First-principles data

Crystal; Symmetry; Theory; Electron mass (at 10° from [01−1]) [m_e]; Electron mass (at 10° from the normal to the bc plane) [m_e]
Cl₈Li₂NpPb; No. 2; r²SCAN+rVV10; 26; 37